Within r²SCAN, IrTiV2 [F-43m] is found to have a volume of 13.9 Å³/atom.
AlAs3GaIn2N [Cm] was studied in SevenNet-0+D3(BJ) (machine-learned potential), where its volume equals 21.7 Å³/atom.
Within SOGGA11, AlGaSrZn2 [Imm2] is found to have a volume of 22.3 Å³/atom.
As2In3P [Imm2] was studied in PBEsol, where its volume equals 27.3 Å³/atom.
Within MACE-MPA-0 (machine-learned potential), CdHfMg5O8 [Immm] is found to have a volume of 11.4 Å³/atom.
AgAu2GeSr [Imm2] was studied in rVV10, where its volume equals 23.5 Å³/atom.
Within LDA, AlMgZr2 [P4/mmm] is found to have a volume of 19.7 Å³/atom.
Within OFR2, Mg2Pd3Sb [P-3m1] (-1.2% biaxial strain in the (0001) plane) is found to have a volume of 16.1 Å³/atom.